rev-vdW-DF2 run on Ca3SeC3 in P-6m2, -1.5% uniaxial strain along [0001] finished: energy relative to the unstrained structure = 1.697 meV/atom, uniaxial stress σ (positive in tension) = -1.937 GPa
PBEsol run on ordered YAl0.5In0.5O3 in Cm, no. 8, biaxially strained by -2% in the (100) plane finished: frequency of the lowest Γ-point optical mode (negative values denote imaginary frequencies) = 87.51 cm-1